DFT results

crystal  symmetry  case  functional  remark  result  experiment
MgScAuPt  P4mm, No. 99  -  GGA-PBEsol  -  frequency of the lowest Γ-point optical mode (negative values denote imaginary frequencies) 72.30 1/cm; phonon resistivity ρph perpendicular to c at room temperature 14.90 micro-ohm cm; phonon-induced electrical resistivity in the c direction at room temperature 15.11 micro-ohm cm; λ 0.497; electron MFP at room temperature 7.142 nm  -
AuPS2  Cm  +1.6% uniaxial strain along [001]  PET-OMAD-S+D3(BJ) (machine-learned potential)  -  frequency of the lowest Γ-point optical mode (negative values denote imaginary frequencies) 78.24 1/cm  -
Ca2Cu2PAs  P-6m2  -0.8% uniaxial strain along [1-100]  MACE-MPA-0 (machine-learned potential)  -  frequency of the lowest Γ-point optical mode (negative values denote imaginary frequencies) 83.03 1/cm  -
Zr₂CuP  Amm2, No. 38  -  GGA-PBEsol  -  frequency of the lowest Γ-point optical mode (negative values denote imaginary frequencies) 153.2 1/cm; λ 0.328; electron MFP at room temperature 4.780 nm  -
MgLaGe₂  P4/mmm, No. 123  cell parameters taken from MgLaSn₂  r²SCAN  -  frequency of the lowest Γ-point optical mode (negative values denote imaginary frequencies) -72.06 1/cm  -
Sn₃Ge₅  P4̄3m, No. 215  -  HSE  -  frequency of the lowest Γ-point optical mode (negative values denote imaginary frequencies) 59.82 1/cm  -
cinnabar-type HgSe  -  +3% (112̄0) biaxial strain  r2SCAN+D3(BJ)  -  frequency of the lowest Γ-point optical mode (negative values denote imaginary frequencies) 28.64 1/cm  -
Ti₂W  I4/mmm, No. 139  -  r²SCAN  -  frequency of the lowest Γ-point optical mode (negative values denote imaginary frequencies) 164.4 1/cm  -
Ti₂In  Cmcm, No. 63  -2.25% (001) biaxial strain  GGA-PBEsol  -  frequency of the lowest Γ-point optical mode (negative values denote imaginary frequencies) 24.61 1/cm  -
SrCu2S2  I4/mmm  -  PET-MAD-S 1.6 (machine-learned potential)  -  frequency of the lowest Γ-point optical mode (negative values denote imaginary frequencies) 80.94 1/cm  -
Ag₂InBS₄  I4̄, No. 82  +2% (001) biaxial strain  GGA-PBEsol  -  frequency of the lowest Γ-point optical mode (negative values denote imaginary frequencies) 26.09 1/cm  -
BaPb₃O₄  I4mm, No. 107  cell parameters taken from SrPb₃O₄  r²SCAN  -  frequency of the lowest Γ-point optical mode (negative values denote imaginary frequencies) 62.41 1/cm  -
Co₄Si  I4/m, No. 87  -  GGA-PBEsol  -  frequency of the lowest Γ-point optical mode (negative values denote imaginary frequencies) 191.8 1/cm  -
HgZnS₂  Pna2₁, No. 33  +1% (001) biaxial strain  GGA-PBEsol  -  frequency of the lowest Γ-point optical mode (negative values denote imaginary frequencies) 31.26 1/cm  -
MgCuGa  I4mm, No. 107  -  MACE-MPA-0 (machine-learned potential)  doubtful: it relaxed to a cell whose proportions differ from the given one's by over 8%  frequency of the lowest Γ-point optical mode (negative values denote imaginary frequencies) 130.9 1/cm  -
SrNiZn₂  R3m, No. 160  -  r²SCAN  -  frequency of the lowest Γ-point optical mode (negative values denote imaginary frequencies) 64.99 1/cm  -
ZrNi4Sn  F-43m  -  MACE-MPA-0 (machine-learned potential)  -  frequency of the lowest Γ-point optical mode (negative values denote imaginary frequencies) 60.26 1/cm  -
scheelite CaWO₄  -  applied [001]–[110] shear of +1.5%  GGA-PBEsol  -  frequency of the lowest Γ-point optical mode (negative values denote imaginary frequencies) 76.44 1/cm; ε∞ (isotropic average) 3.930; polarization-averaged long-wavelength refractive index 1.982  unstrained CaWO4 (I41/a): refractive index 1.92 (at 430 nm); unstrained CaWO4 (scheelite, I41/a): electronic permittivity 3.75 (along c)
Sc2SbBi  P63/mmc  -  DFT-LDA  -  frequency of the lowest Γ-point optical mode (negative values denote imaginary frequencies) 60.37 1/cm  -
InSiS₃  P3̄1m, No. 162  +0.5% (0001) biaxial strain  HSE06+D3  -  frequency of the lowest Γ-point optical mode (negative values denote imaginary frequencies) 54.51 1/cm  -
LiZnNO₄  I4̄, No. 82  -  HSE  -  frequency of the lowest Γ-point optical mode (negative values denote imaginary frequencies) 149.1 1/cm  -
RbTlPdF₃Br  Pm, No. 6  -1% (001) biaxial strain  r²SCAN  -  frequency of the lowest Γ-point optical mode (negative values denote imaginary frequencies) 30.42 1/cm; ε∞ (isotropic average) 3.233; polarization-averaged long-wavelength refractive index 1.798  -
Ga₂AlN₂P  P3m1, No. 156  -  GGA-PBEsol  -  frequency of the lowest Γ-point optical mode (negative values denote imaginary frequencies) 86.72 1/cm; phonon resistivity ρph perpendicular to c at room temperature 37.36 micro-ohm cm; phonon-induced electrical resistivity in the c direction at room temperature 59.38 micro-ohm cm; λ 0.239; electron MFP at room temperature 16.79 nm  -
Ta3Ti3Ge2Si  P-62m  -  PET-OMat-S (machine-learned potential)  -  frequency of the lowest Γ-point optical mode (negative values denote imaginary frequencies) 108.7 1/cm  -
TiMoReS₆  Cm, No. 8  at p = 4.5 GPa  rVV10  -  frequency of the lowest Γ-point optical mode (negative values denote imaginary frequencies) 116.2 1/cm  -
K₄Na₂PAs  P6̄m2, No. 187  -  PET-OMat-S (machine-learned potential)  -  frequency of the lowest Γ-point optical mode (negative values denote imaginary frequencies) 58.65 1/cm  -
BaAu2  P6/mmm  -  GGA-PBEsol  -  frequency of the lowest Γ-point optical mode (negative values denote imaginary frequencies) 47.23 1/cm  -
BaAgSn₃  I4mm, No. 107  -  HSE  -  frequency of the lowest Γ-point optical mode (negative values denote imaginary frequencies) 53.69 1/cm  -
AgNCO  P2₁/m, No. 11  -  rev-vdW-DF2  -  frequency of the lowest Γ-point optical mode (negative values denote imaginary frequencies) 41.60 1/cm  -
MoV₂C₂  R3̄m, No. 166  -  PET-MAD-S 1.6 (machine-learned potential)  -  frequency of the lowest Γ-point optical mode (negative values denote imaginary frequencies) 146.9 1/cm  -
Cr₃PtN  Pm3̄m, No. 221  -  SevenNet-0 (machine-learned potential)  not the ground state  frequency of the lowest Γ-point optical mode (negative values denote imaginary frequencies) 86.33 1/cm  -
stannite-type Cu₂ZnSiTe₄  -  at p = 3 GPa  PET-OMat-S (machine-learned potential)  -  frequency of the lowest Γ-point optical mode (negative values denote imaginary frequencies) 47.35 1/cm  -